crystal & space group & method & bulk modulus K [GPa] \\
\hline
Li3VTe3S & R3m & PBE & 8 \\
AsLa$_2$O$_2$ & I4/mmm & MACE-MPA-0 (machine-learned potential) & 96 \\
CoRh & Fd$\bar{3}$m & MACE-MPA-0 (machine-learned potential) & 223 \\
BiGa2AlP4 & Pm & GFN1-xTB (tight binding) & 57 \\